{"compound": "alpha-Al₂O₃", "system": "Niᵢ, charge -1, spin 1/2, about C1 symmetry, nucleus: Al with 5 O at 1.79 to 2.15 Å and 1 Ni at 2.18 Å, 2.18 Å from the atom with the most spin", "method": "r2SCAN on HSE06 geometries", "remark": "this charge is never the stable one", "quadrupole coupling eQVzz/h of ²⁷Al [MHz]": -10.5, "net spin on the atom (in its Voronoi cell) [electrons]": 0.027}
{"compound": "AlN", "system": "Ti_Al-Zr_Al associate, charge 0, spin 1, about Cs symmetry, nucleus: Al with 4 N at 1.86 to 1.89 Å, 5.46 Å from the atom with the most spin, mean of 2 alike", "method": "r2SCAN on HSE06 geometries", "remark": "the ground state is unsure", "quadrupole coupling eQVzz/h of ²⁷Al [MHz]": -1.99, "net spin on the atom (in its Voronoi cell) [electrons]": 0.005}